Calculated properties

ReAu₁₁Bi₆Sb₁₂Te₆ (P-3), (10-11) surface plane; r2SCAN; surface energy 0.37 J/m²
BaLa₂ZnTe₅ (I4/mcm), (102) surface plane; r2SCAN; surface energy 0.41 J/m²